Simulation summary

amorphous In-Zn-O with In:Zn = 1:3, Zn atom (with a share of the trapped electrons; neighbours O at 1.98, 1.99 and 2.06 Å; nearest metal Zn at 2.51 Å; 1.91 Å from the defect) at an O vacancy (charge 0; the missing O was bonded to 4 Zn; nearest metals Zn at 1.5 Å, Zn at 1.9 Å, Zn at 2.2 Å, Zn at 2.3 Å and Zn at 3.3 Å); r2SCAN (remark: a learned potential made the glass; includes a lasting rearrangement of the glass); gain of s electrons in the atom's sphere (relative to the same atom without the defect): 0.08